compound	symmetry	theory	remark	reciprocal of the direction-averaged inverse hole effective mass [m_e]
ScInBr6	Fm-3m	TASK	doubtful	1.368